When Li3Bi (Fm-3m, No. 225) (external pressure of 2 GPa) is calculated with WC, the harmonic average of the effective mass of holes over crystal directions is 0.214 m0.
When Cu2InGaO4 (P-3m1, No. 164) (external pressure of 9 GPa) is calculated with PBE (remark: doubtful), the harmonic average of the effective mass of holes over crystal directions is 3.149 m0.
When TiSi3C4 (P3m1) is calculated with r2SCAN, the harmonic average of the effective mass of holes over crystal directions is 0.700 m0.
We ran PBEsol on an atomically thin sheet of BiSbSe3 (-1.2% in-plane biaxial strain) (remark: doubtful) and found that its harmonic average of the effective mass of holes over crystal directions is 1.211 m0.